DFT results

Crystal & Symmetry & System & Method & Remark & Result \\
\hline
4H-SiC & P63mc & C on Si's site next to vanadium (V, which isn't a vacancy) on Si's site, 4H polytype, charge 0, spin 1/2, on the quasi-cubic site of Si and the quasi-cubic site of Si, about C1 symmetry, nucleus: V with 4 C at 1.96 to 1.99 Å, part of the defect and with the most spin & HSE06 & - & integrated spin magnetization in the atom's Voronoi volume 1.025 electrons; local s-channel spin population (PAW-sphere projection) 0.010 electrons; d-projected spin magnetization within the atom's PAW sphere 0.993 electrons \\
ferroelectric orthorhombic HfO$_{2}$ & - & (F$_\text{O}$ + F$_\text{O}$) complex, charge +1, spin 1/2, on the O site with 3 Hf at a mean 2.10 Å and the O site with 3 Hf at a mean 2.10 Å, about C1 symmetry, nucleus: Hf with 7 O at 2.06 to 2.23 Å, 3.33 Å from the atom with the most spin & r2SCAN on HSE06 geometries & this charge is never the stable one; the electron may be partly the host's own & integrated spin magnetization in the atom's Voronoi volume 0.064 electrons \\